1. orthorhombic ZnMnTe2 [Pmmm], +2.25% biaxial strain in (010), no Poisson relaxation: DFT (PBE) magnetic moment 0.0 μB per atom
2. orthorhombic NbVCN [Pmm2]: PET-OMat-S (machine-learned potential) (remark: without LO-TO splitting) highest zone-center phonon 624 cm⁻¹
3. CdMnAsCl [R3m], -2% biaxial strain in the (10-10) plane: PET-OMat-S (machine-learned potential) (remark: not the ground state) energy relative to the unstrained cell 2.367 meV/atom, mean in-plane stress, positive in tension -0.660 GPa
4. rhombohedral Bi3SbTe6 [R-3m]: PBE+D3(BJ) lowest optical phonon at the zone centre (negative if imaginary) 35.32 cm⁻¹
5. cubic FeRhNi2 [F-43m]: MACE-MPA-0 (machine-learned potential) lowest optical phonon at the zone centre (negative if imaginary) 156.2 cm⁻¹
6. orthorhombic Ge2AsF [Pmn2_1]: rev-vdW-DF2 formation energy -0.7 eV per atom
7. orthorhombic AuCuSn8 [C222], +4.5% shear, axes [100] and [001]: r2SCAN meta-GGA mean distance to the nearest neighbour 2.791 Å, shortest distance from Sn to its first shell of neighbours 2.758 Å, longest distance from Sn to its first shell of neighbours 3.185 Å
8. orthorhombic Pt3Ta2Se8 [Pbam], (001) in-plane biaxial strain of -3%: DFT (PBE) calculated smallest direct gap 0.632 eV
9. tetragonal ordered TiW0.5Mo0.5Al6 [I4/mmm]: LAK (remark: doubtful: it includes the strain energy of another functional's geometry) formation energy -0.4 eV per atom
10. Al4N3P [P-6m2]: PET-OMat-S+D3(BJ) (machine-learned potential) formation energy -0.1 eV per atom
11. trigonal ordered CdSe0.75Te0.25 [P3m1]: r2SCAN meta-GGA lattice constant a 4.417 Å, lattice constant c 14.42 Å, density 5.551 g/cm³, mean distance to the nearest neighbour 2.680 Å
12. monoclinic Sc5InN6 [C2/m]: PET-OMAD-S (machine-learned potential) lowest optical phonon at the zone centre (negative if imaginary) 126.2 cm⁻¹